r2SCAN meta-GGA gives diffusion of Pd along the fcc Ir Σ5 (210)[001] symmetric tilt GB (remark: this method missed its lab check) a migration energy of the Pd–vacancy pair on Ir sites along [001] of 1.85 eV, a migration energy of the Pd–vacancy pair on Ir sites along [1-20] of 2.03 eV, a barrier to palladium migration by an interstitial or interstitialcy mechanism along [001] of 1.68 eV and a barrier to palladium migration by an interstitial or interstitialcy mechanism along [1-20] of 2.15 eV.